Calculated properties

Calculations on the third intermediate in the aqueous cleavage of the Si-O bond of SiF3-OSi(OH)3 (a cluster model of SiO2) by HF2⁻ with NH4⁺ (3 further explicit waters, etchant at 1 mol/L, its parts already together, associative path; at this point: adduct) with B3LYP-D4/C-PCM yield a Si-O distance (bond to the leaving group) of 1.933 Å.
Calculations on transition state 1 of the Si(OH)2F-OSiH3 + HF2⁻ reaction in water (Si–O scission, cluster model of SiO2) (3 further explicit waters, etchant at 1 mol/L, associative path; at this point: Si-F forms) with B3LYP-D4/C-PCM yield a Si-O distance (bond to the leaving group) of 1.632 Å, a magnitude of the imaginary frequency of 160 cm-1, a Si-F distance (forming bond) of 2.289 Å and an angle between the forming bond and the bond to the leaving group of 82 degrees.
With B3LYP-D4/C-PCM, we obtain for the third transition state in the aqueous cleavage of the Si-O bond of SiF3-OSiH3 (a cluster model of SiO2) by HO2⁻ (keeping its O-O bond) (3 further explicit waters, etchant at 1 mol/L, associative path; at this point: 3 H transfers) a Si-O distance (bond to the leaving group) of 1.752 Å and a magnitude of the imaginary frequency of 730 cm-1.
Calculations on the first intermediate in the aqueous cleavage of the Si-O bond of Si(C2H5)(OH)2-OSiH3 (a cluster model of a low-k film or a silane's monolayer) by HF with H3O⁺ (3 further explicit waters, etchant at 1 mol/L, its parts already together, associative path; at this point: adduct) with B3LYP-D4/C-PCM yield a Si-O distance (bond to the leaving group) of 1.653 Å, a Si-F distance (new bond) of 1.710 Å and an angle between the new bond and the bond to the leaving group of 94 degrees.
Calculations on the 3rd TS of Si-O scission in SiO2 wet etching (etchant H3PO4, water solvent, cluster model Si(OSiH3)2F-OSiH3) (3 further explicit waters, etchant at 1 mol/L, associative path; at this point: Si-O breaks) with B3LYP-D4/C-PCM yield a Si-O distance (bond to the leaving group) of 2.245 Å and a magnitude of the imaginary frequency of 105 cm-1.
With B3LYP-D4/C-PCM, we obtain for the intermediate in the aqueous cleavage of the Si-O bond of Si(CH2NH2)(OH)2-OSiH3 (a cluster model of a low-k film or a silane's monolayer) by HF (3 further explicit waters, etchant at 1 mol/L, associative path; at this point: adduct) a Si-O distance (bond to the leaving group) of 1.782 Å, a Si-F distance (new bond) of 1.743 Å and an angle between the new bond and the bond to the leaving group of 179 degrees.
Calculations on the first transition state in the aqueous cleavage of the Si-O bond of SiH3-OH by HF with H3O⁺ (3 further explicit waters, etchant at 1 mol/L, its parts already together, associative path; at this point: Si-F forms and 3 H transfers) with B3LYP-D4/C-PCM yield a Si-O distance (bond to the leaving group) of 1.760 Å, a magnitude of the imaginary frequency of 240 cm-1, a Si-F distance (forming bond) of 2.185 Å and an angle between the forming bond and the bond to the leaving group of 176 degrees.
Calculations on the first transition state in the aqueous cleavage of the Si-O bond of SiH(OSiH3)2-OSiH3 (a cluster model of hydrogen silsesquioxane) by water (helped by H3PO4) (3 further explicit waters, etchant at 1 mol/L, associative path; at this point: Si-O forms) with B3LYP-D4/C-PCM yield a Si-O distance (bond to the leaving group) of 1.658 Å, a magnitude of the imaginary frequency of 76 cm-1, a Si-O distance (forming bond) of 2.264 Å and an angle between the forming bond and the bond to the leaving group of 85 degrees.
With B3LYP-D4/C-PCM, we obtain for the third transition state in the aqueous cleavage of the Si-O bond of SiF2-O in the ring SiF2O(SiH2O)4 (a cluster model of SiO2) by HF2⁻ (3 further explicit waters, etchant at 1 mol/L, associative path; at this point: H transfer) a Si-O distance (bond to the leaving group) of 1.869 Å and a magnitude of the imaginary frequency of 558 cm-1.
Calculations on the first intermediate in the aqueous cleavage of the Si-O bond of Si(OSiH3)(OH)2-OSiH3 (a cluster model of SiO2) by water (3 further explicit waters, in pure water, associative path; at this point: adduct) with B3LYP-D4/C-PCM yield a Si-O distance (bond to the leaving group) of 1.711 Å.
With B3LYP-D4/C-PCM, we obtain for the fourth transition state in the aqueous cleavage of the Si-O bond of SiH2(OH)-OSiH3 (a cluster model of hydrogen silsesquioxane) by HF with H3O⁺ (3 further explicit waters, etchant at 1 mol/L, its parts already together, associative path; at this point: Si-O breaks) a Si-O distance (bond to the leaving group) of 2.572 Å and a magnitude of the imaginary frequency of 71 cm-1.
Calculations on the precursor complex in the gas-phase ligand metathesis of Si(OCH3)4 with AlH3 giving SiH(OCH3)3 and AlH2(CH3O) (S = 0) with ωB97X-D3(BJ) yield a Si-O distance (bond that the reaction breaks) of 1.68 Å, a Si-O Mayer bond order (bond that the reaction breaks) of 0.94, a Al-H distance (bond that the reaction breaks) of 1.60 Å, a Al-H Mayer bond order (bond that the reaction breaks) of 0.93, a Si-H distance (bond that the reaction forms) of 3.11 Å and a Si-H Mayer bond order (bond that the reaction forms) of 0.03.